DFT results

Compound, Space group, System, Theory, Film refractive index at 325 nm, Film k at 325 nm
Ba9Pb16Zr6Ti2O25Se2S14, Fmm2, "gap: HSE06, wavelength: 325, period: 89, width: 27, height: 134", "r2SCAN with the gap of HSE06, with independent particles", 2.53, 2.62